DFT results

| Formula | Space group | Case | Method | Remark | Result | measured |
|---|---|---|---|---|---|---|
| CaCu4As2 | R-3m | +1.2% shear strain between [11-20] and [1-100] | r2SCAN | - | near-Fermi-level density of states (DOS, window half-width ≈ 0.2 eV) 0.183 states/eV per atom; energy relative to the unstrained structure 0.360 meV atom⁻¹; tangential stress 0.606 GPa | - |
| K2Au2TiSe4 | C222, orthorhombic | - | PBEsol | - | computed smallest direct gap 1.139 eV | - |
| C2H8NO2P | P2_1/c, monoclinic | - | HSE06+D3 | - | computed smallest direct gap 7.180 eV | - |
| RbK4LiAs2 | R-3m, rhombohedral | - | MACE-MPA-0 (machine-learned potential) | - | VRH shear modulus G 7.25 GPa; polycrystalline Young's modulus (Hill) 18.70 GPa; single-crystal elastic constant C11 31.97 GPa; single-crystal elastic constant C12 12.05 GPa; single-crystal elastic constant C13 4.36 GPa; single-crystal elastic constant C33 28.99 GPa | - |
| ordered ZnSe0.2Te0.8 | I-4m2, tetragonal | - | r2SCAN | - | formation enthalpy -0.61 eV/atom | - |
| Y2TiN3 | Cmmm, orthorhombic | - | PBEsol | without LO-TO splitting | ω_max(Γ) 576 cm-1 | - |
| BaLaNS | Pca2_1, orthorhombic | - | r2SCAN | - | hole effective mass (harmonic mean over directions) 1.855 mₑ | - |
| CaS2C2O6F6 | R-3, rhombohedral | (0001) plane strained biaxially by +2.4% | rev-vdW-DF2 | - | electron effective mass m* 0.86 mₑ | - |
| MoClI3 | P63mc | - | r²SCAN+D3(BJ) | - | electron effective mass m* 1.01 mₑ | - |
| Ba2AuCuBi2 | P-6m2 | at 6 GPa | optPBE-vdW | - | computed energy gap 0.00 eV | - |
| Mn4CoAl5 | P4/mmm, tetragonal | (001) plane strained biaxially by +1% | SOGGA11 | - | magnetic moment per atom 0.90 μB/atom | - |
| CsGeTaS5 | P-1, triclinic | under 2 GPa pressure | HSE06 | - | computed energy gap 1.58 eV | CsGeTaS5 (triclinic) at ambient pressure: band gap 1.99 eV |